We ran rev-vdW-DF2 on solid Ga2(C2H7N2)2(Me)4 (C2H7N2 has SMILES CN(C)[NH-]) (molecular crystal, space group P-1, 1 formula unit per primitive cell) and found that its density is 1.448 g/cm³ and its lowest optical phonon wavenumber at Γ is 44 cm-1.

When Si-site In (In_Si) in beta-Si3N4 (#176) (charge -1) is calculated with r²SCAN, the distance from In to N (the 3 nearest N) is 2.02 Å, the stretching force constant between In and N (the 3 nearest N) is 14.9 eV/Å², the distance from In to N (the 4th nearest N) is 2.04 Å and the stretching force constant between In and N (the 4th nearest N) is 13.7 eV/Å².

We ran transition-state theory on optB88-vdW//r²SCAN+rVV10 on the reaction Hf(NMe2)4 → C8H23HfN4* + H* (by C-H scission; Hf(NMe2)4 = tetrakis(dimethylamido)hafnium) at a full inhibitor layer of iodoethane (bound by EtI → C2H5* + I*; 2.7 per nm²) on Cu (111), bare (1.48 nm² cell, gas at 10 Pa) (remark: not checked against measurements; a product has no bond to the surface, and might desorb; the inhibitors move aside, over an unknown barrier; with estimated vibrations) and found that its log10 of the reverse rate constant in s⁻¹ (250 °C) is 11.7.

We ran HSE06 on r²SCAN geometries on a Zn atom (bonded to 5 O; 2.64 Å from the defect) at interstitial H (charge +1; as a hydroxyl; nearest metals Ga at 2.4 Å, Zn at 2.5 Å, Zn at 2.6 Å, Ga at 2.8 Å and Zn at 3.1 Å) in Ga-Zn-O in the amorphous phase (Ga:Zn at. ratio 1:2) (remark: such values missed their lab check; a learned potential made the glass) and found that its quadrupole coupling C_Q of ⁶⁷Zn is 35.2 MHz.

When the second intermediate in the aqueous cleavage of the Si-Si bond of SiH2(OH)-SiH(SiH3)2 (a cluster model of silicon) by F⁻ (3 further explicit waters, etchant at 1 mol/L, associative path; at this point: with the bond broken and a new group on the center) is calculated with ωB97M-V/SMD//B3LYP-D4, the intrinsic atomic orbital charge on the central Si is 1.44 e, the intrinsic atomic orbital charge on the leaving Si is -0.45 e and the Si-F Wiberg bond order (new bond) is 0.58.

We ran ωB97M-V/C-PCM//B3LYP-D4 on HF + Zr(OH)3(OHf(OH)3) → HfF(OH)3 + Zr(OH)4 (in water) (undissociated molecules at 1 mol/L in pure water, no explicit solvent) (remark: checked against only a few measurements) and found that its Gibbs energy of reaction at 25 °C is -48.9 kJ/mol.

When one Cl2 molecule on free-standing monolayer h-BN with a ten-atom hole (two fused rings) whose 8 rim atoms each carry one H (the relaxed defect's two sides differ, and one is called the upper) is calculated with HSE06-D3(BJ) on r²SCAN+rVV10 geometries (remark: r2SCAN+rVV10 missed its lab check on the few such cases measured; the molecule can also react with the sheet), the adsorption energy (in its physisorption well on the upper side, negative if bound) is -0.207 eV and the energy relative to the free gas (in its well within the opening) is 0.12 eV.

When an ordered monolayer of the silanetriol C11H26O4Si (O-H* + R-Si(OH)3 → O-Si(OH)2R* + H2O, R = 11-hydroxyundecyl) on α-quartz SiO2(0001) with 9.7 geminal silanols per nm² is calculated with BEEF-vdW on rev-vdW-DF2 geometries (remark: this kind of calculation missed its lab check; the silanes aren't cross-linked; at one density or more, includes a rearrangement of the surface), the packing density with the lowest energy per molecule (out of 3.25 and 4.87) is 3.25 molecules/nm².

When substitutional P on the Al site of the Σ9(221)[1-10] symmetric tilt grain boundary in CsCl-type NiAl (1.35 solute atoms per nm²) is calculated with LAK + Landauer transport (remark: the same calculation in r2SCAN missed its lab check on pure metals' clean boundaries; a lower structure may exist; may not be converged), the specific resistance added to the clean boundary's is -0.070 fΩ m², the specific resistance is 1.11 fΩ m², the mean electron reflection probability is 53.9 % and the Landauer conductance per area is 0.4878 ×10¹⁵ S/m².

When an interstitial Cr atom (Cr_i) in anatase (TiO2) is calculated with r²SCAN (remark: a lower state may be missing), the local moment on the Cr atom (charge +4, in its PAW sphere) is 1.79 μB, the local moment on the Cr atom (charge +3, in its PAW sphere) is 2.46 μB and the local moment on the Cr atom (charge +2, in its PAW sphere) is 3.05 μB.

We ran RPBE//r²SCAN+rVV10 on the reaction GaCl2* + F* + HCl(g) → GaCl3* + HF(g) at a top Ga atom (originally bonded to 6 F) on GaF3(01-12) at its sixfold site (2.01 nm² cell) (remark: not checked against measurements; a state may be metastable) and found that its reaction energy of the ligand's uptake is 0.66 eV.

We ran PBEsol ΔSCF on r²SCAN+rVV10 geometries on a surface Al atom (bonded to 6 Ru and 3 Al, and to O of the adsorbate; 0.1 Å above the adsorbate-free surface's top heavy atom) beside intact adsorbed COS on bare RuAl(110) surface (coverage 1.00 per nm²) (remark: its lab check passed, but had no case like this; its calibration, in a metal, may not carry over; at best metastable, as a reacted form is lower) and found that its core-level Al 2p3/2 binding energy (from the Fermi level, calibrated to one measured line) is 72.43 eV.

We ran B3LYP-D4/C-PCM on the first intermediate in the aqueous cleavage of the Ge-N bond of Ge(OH)3-NHGe(OH)3 (a cluster model of the oxidised surface of a nitride of Ge) by OH⁻ (3 further explicit waters, etchant at 1 mol/L, associative path; at this point: adduct) and found that its Ge-N distance (bond to the leaving group) is 1.863 Å.

We ran r²SCAN+rVV10 on Se_S point defect in suspended monolayer 1T-HfS2 and found that its most stable charge with Fermi level in mid gap is 0.00 e.

When the gas-phase reaction Mo(OEt)4 → Mo(OH)(OEt)3 + C2H4 is calculated with ωB97M-V//PBE0-D3(BJ) (remark: not checked against measurements; a ground state's spin is unsure), the reaction enthalpy at 298 K is 64.4 kJ/mol, the Gibbs energy of reaction at 298 K and 1 bar is 11 kJ/mol, the Gibbs energy of reaction at 500 K and 1 bar is -25 kJ/mol and the Gibbs energy of reaction at 700 K and 1 bar is -62 kJ/mol.

When the Ir vacancy on fcc Ir(100) (ideal cut) is calculated with PBEsol + transition-state theory with r²SCAN vibrations (remark: the same calculation in r2SCAN missed its lab check on pure metals' adatoms), the log10 of the defect's own diffusion coefficient in cm²/s at 300 °C is -16.2, the log10 of the surface mass-transport diffusivity δD in cm³/s at 100 °C is -42.8, the log10 of the surface mass-transport diffusivity δD in cm³/s at 300 °C is -30.9 and the log10 of the surface mass-transport diffusivity δD in cm³/s at 400 °C is -27.6.

When a Zn atom (neighbours O at 1.94, 1.95 and 1.96 Å; H at 1.78 Å; nearest metal Zn at 3.12 Å; 1.78 Å from the defect) at an O vacancy holding two H (charge 0; as two H on metals; the missing O was bonded to 4 In; nearest metals In at 2.3 Å, In at 2.6 Å, In at 2.6 Å, In at 2.8 Å and Zn at 3.0 Å) in amorphous In-Zn oxide (In:Zn = 1:2) is calculated with LAK ΔSCF on r²SCAN geometries (remark: not checked against measurements; a learned potential made the glass), the core-level Zn 2p binding-energy shift (relative to its element's mean in the defect-free film) is 0.05 eV.

We ran HSE on C on O's site in Cu2O (Pn-3m) (with the pure elements as reservoirs) (remark: not checked against measurements) and found that its formation energy with Fermi level in mid gap is 5.34 eV, its most stable charge with Fermi level in mid gap is -1 e, its formation energy with Fermi level at valence band top (charge +1) is 5.46 eV, its formation energy with Fermi level at valence band top (charge 0) is 5.49 eV, its formation energy with Fermi level at valence band top (charge -1) is 6.36 eV and its formation energy with Fermi level at valence band top (charge -2) is 8.07 eV.

We ran ωB97X-D3(BJ) on the product complex for the gas-phase ligand-exchange reaction MoO2Cl2 + AlI3 → MoO2ClI + AlClI2 (singlet) and found that its Al-Cl distance (bond that the reaction forms) is 2.18 Å and its Al-Cl Mayer bond order (bond that the reaction forms) is 0.84.

We ran transition-state theory on r²SCAN-D4//PBE0-D3(BJ) on the gas-phase reaction ZnCl(OEt) → ZnCl(OH) + C2H4 (remark: not checked against measurements) and found that its log10 of the high-pressure rate constant in s⁻¹ (200 °C) is -12.7, its log10 of the high-pressure rate constant in s⁻¹ (300 °C) is -8.1 and its log10 of the high-pressure rate constant in s⁻¹ (400 °C) is -4.9.

We ran r²SCAN on an O atom (bonded to 4 In; 2.93 Å from the defect) at an O vacancy holding two H (charge 0; as two H on metals; the missing O was bonded to 3 In and 1 Zn; nearest metals In at 1.9 Å, In at 2.5 Å, In at 2.5 Å, Zn at 2.6 Å and In at 3.6 Å) in amorphous indium gallium zinc oxide with an atomic ratio of In:Ga:Zn = 5:1:3 (remark: not checked against measurements; a learned potential made the glass; with the core hole its sign may differ) and found that its initial-state O 1s binding-energy shift (relative to its element's mean in the defect-free film) is -0.58 eV and its initial-state O 1s binding-energy shift (relative to the same atom without the defect) is 0.03 eV.

When Li on Zn's site next to Si on Ga's site in InGaZnO4 (P2/m) (Ga and Zn ordered in rows, charge 0) is calculated with r²SCAN (remark: such values missed their lab check), the initial-state O 1s binding-energy shift from the perfect crystal (one atom 1.0 Å from the defect's centre) is -0.08 eV, the initial-state O 1s binding-energy shift from the perfect crystal (one atom 2.3 Å from the defect's centre) is 0.40 eV, the initial-state O 1s binding-energy shift from the perfect crystal (one atom 2.4 Å from the defect's centre) is 0.38 eV, the initial-state O 1s binding-energy shift from the perfect crystal (one atom 2.5 Å from the defect's centre) is -0.48 eV, the initial-state O 1s binding-energy shift from the perfect crystal (one atom 2.7 Å from the defect's centre) is -0.56 eV and the initial-state O 1s binding-energy shift from the perfect crystal (one atom 3.0 Å from the defect's centre) is -0.37 eV.

We ran GGA-PBEsol on a 2-atom Mo cluster on θ-TaN(0001), with a full layer of NH in the places of the next N (remark: an idealized termination; the same calculation in r2SCAN+rVV10 missed its lab check; reactions weren't searched for, so a lower one may exist) and found that its energy of a form that breaks surface bonds, relative to the lowest intact form is -1.56 eV.

When a Ga atom (neighbours O at 1.80, 1.81, 1.86 and 1.94 Å; nearest metal Zn at 3.16 Å; 2.41 Å from the defect) at interstitial H (charge +1; as a hydroxyl; nearest metals Ga at 2.4 Å, Zn at 2.5 Å, Zn at 2.6 Å, Zn at 2.8 Å and Ga at 2.9 Å) in amorphous indium gallium zinc oxide with an atomic ratio of In:Ga:Zn = 1:1:2 is calculated with r²SCAN (remark: not checked against measurements; a learned potential made the glass; without the cell's charged background, about 0.2 eV higher per unit of positive charge; with the core hole its sign may differ), the initial-state Ga 1s binding-energy shift (relative to its element's mean in the defect-free film) is 0.17 eV and the initial-state Ga 1s binding-energy shift (relative to the same atom without the defect) is 0.47 eV.

When the aqueous cleavage of the Si-C bond of Si(CH2SiH3)(OH)2-CH2SiH3 (a cluster model of SiC or SiCO) by water (helped by H2PO4⁻) (3 further explicit waters, etchant at 1 mol/L, dissociative path) is calculated with ωB97M-V/SMD//B3LYP-D4 (remark: this method missed its lab check), the gas-phase electronic part of the Gibbs energy barrier at 25 °C is 57.4 kJ/mol, the continuum solvation part of the Gibbs energy barrier at 25 °C is 44.9 kJ/mol, the zero-point part of the Gibbs energy barrier at 25 °C is -2.5 kJ/mol, the thermal enthalpy part of the Gibbs energy barrier at 25 °C is -1.7 kJ/mol and the entropic (-TΔS) part of the Gibbs energy barrier at 25 °C is 58.7 kJ/mol.

When wurtzite Zn0.67Mg0.33O doped with 8.33% Ca on the cation sites (stress-free, one quasi-random Zn28Mg16Ca4O48 cell) is calculated with r²SCAN+rVV10 (remark: not checked against measurements), the longitudinal sound speed along c at open circuit is 6.64 km/s.

We ran r²SCAN+rVV10 on a C atom (in CH3; bonded to 3 H, and to Si of the surface) of reacted AlMe3 (split into C2H6Al (on Ni and Si) and CH3 (on Si)) on bare NiSi(010), in the setting Pnma, whose b is the shortest axis (coverage 0.89 per nm²) (remark: the thin slab distorts; the surface is metastable, as it has a lower form; other products may be lower) and found that its bond length C-H is 1.09 Å, its bond length C-Si (to the surface) is 1.89 Å and its height above the adsorbate-free surface's top heavy atom is 2.0 Å.

When OsAl(110) surface (CsCl prototype) with one carbon adatom per simulation cell (102 Å² surface cell) is calculated with r²SCAN + Boltzmann transport (remark: this method missed its lab check on pure metals; the bare face reconstructs in this cell), the diffuseness 1 - p of electron scattering (share of drift momentum lost, 0 if specular) is 0.652, the added resistivity times thickness per surface of a thick film (averaged over current directions) is 7.14 μΩ cm nm, the added resistivity times thickness per surface of a thick film (current along [001]) is 3.51 μΩ cm nm, the added resistivity times thickness per surface of a thick film (current along [1-10]) is 10.76 μΩ cm nm, the diffuse-scattering cross-section per defect is 7.5 Å² and the rise in resistivity times thickness over the clean surface's, scaled to one defect per nm² is 0.82 μΩ cm nm.

We ran r²SCAN+rVV10//rev-vdW-DF2 on the reaction Al(iPr-amd)I2* → AlI2* + iPr-amd* on Al/Co-terminated CoAl(110) (iPr-amd: N,N'-diisopropylacetamidinate) (remark: this method puts whole depositions too far uphill; an adsorbate has partly split; a bond is so stretched that an adsorbate may be little more than its pieces; the slab's lower magnetic state isn't used) and found that its reaction energy (each species adsorbed separately) is 0.82 eV.

When the vacancy-H pair (V_Al–H_i) in alpha-Al2O3 (charge -2, C1 symmetry, atom: the defect's H, with 1 O as neighbours) is calculated with r²SCAN, the on-site force constant (stiffest axis, with all other atoms held) is 39.9 eV/Å², the on-site force constant (middle axis, with all other atoms held) is 3.85 eV/Å², the on-site force constant (softest axis, with all other atoms held) is 2.67 eV/Å² and the harmonic zero-point energy with H less that with D is 91 meV.

We ran r²SCAN+rVV10 on single Nb atom on bicrystalline freestanding monolayer h-BN, 21.8° tilt boundary, 5-7 ring structure with B-B bonds (where it lands from above, in a periodic sheet of 96 atoms) (remark: the cell has a second, opposite boundary) and found that its highest filled level relative to the vacuum (on the atom's side) is -3.71 eV and its lowest empty level relative to the vacuum (on the atom's side) is -2.49 eV.

When the reaction [C2H6N]* + Ru(EtCp)2 → EtCp* + [C2H6N]Ru(EtCp) (Ru(EtCp)2 = bis(ethylcyclopentadienyl)ruthenium) at a full inhibitor layer of bis(dimethylamino)dimethylsilane (bound by SiMe2(NMe2)2 → SiC4H12N* + C2H6N*; 1.1 per nm²), less one molecule per cell, on bare TiN(100) surface (1.78 nm² cell) is calculated with r²SCAN+rVV10 (remark: not checked against measurements; from a constrained structure, not a true saddle), the transition-state energy (relative to the separated reactants) is 1.67 eV and the activation barrier (from the adsorbed state) is 2.80 eV.